Simulation summary

At the DFT-r2SCAN level, YIn(PO4)2 (I-4m2) (remark: without LO-TO splitting) shows a top optical phonon of 1075 cm-1. At the r2SCAN+rVV10 level, Ca4SnTe5 (I4/mmm) (remark: without LO-TO splitting) shows a top optical phonon of 190 cm-1. At the DFT-r2SCAN level, Cu2Al3 (P-3m1) (remark: without LO-TO splitting) shows a top optical phonon of 360 cm-1. At the DFT-r2SCAN level, LiZnAsO4·H2O (Pna21) (remark: without LO-TO splitting) shows a top optical phonon of 3698 cm-1.